| Compound | Symmetry | Case | Theory | Remark | Result |
|---|---|---|---|---|---|
| diamond cubic silicon | Fd3̄m | substitutional Ag, charge -1, spin 1, about C3v symmetry, nucleus: Si with 3 Si at 2.32 Å and 1 Ag at 2.41 Å, 2.41 Å from the atom with the most spin | HSE06 | the ground state is unsure | N↑ − N↓ in the atom's Voronoi cell 0.013 electrons; s-orbital spin population in the atom's PAW sphere -0.003 electrons; p-orbital spin population in the atom's PAW sphere -0.002 electrons; d-projected spin magnetization within the atom's PAW sphere 0.005 electrons |
| 4H-silicon carbide | - | complex formed by a C self-interstitial and a C self-interstitial, 4H polytype, charge +1, spin 1/2, about Cs symmetry, nucleus: Si with 5 C at 1.78 to 2.06 Å and 2 Si at 2.64 Å, 1.78 Å from the atom with the most spin | r²SCAN on HSE06 geometries | - | N↑ − N↓ in the atom's Voronoi cell 0.060 electrons |
| monoclinic hafnium oxide | - | P-on-O substitution, charge +2, spin 1/2, on the O site with 3 Hf at a mean 2.08 Å, about C1 symmetry, nucleus: P with 1 O at 1.69 Å and 3 Hf at 2.50 to 2.82 Å, part of the defect and with the most spin | DD-PBE0 on HSE06 geometries | this charge is never the stable one | N↑ − N↓ in the atom's Voronoi cell 0.561 electrons |